ordered Hf0.5Zr0.5O2 in Pc, H–O complex (H_{i}–O_{i}), polar orthorhombic phase, alternating Hf and Zr (001) layers, charge state -3, C1 symmetry
functional: r²SCAN
minimum H-Zr bond distance at the defect in the 96-site cell with one k-point: 1.919 Å
mean bond length d_O–Zr from the defect O to its 2 nearest Zr atoms (96-atom host supercell, 1×1×1 k-mesh): 2.071 Å
net integrated spin magnetization: 0 μB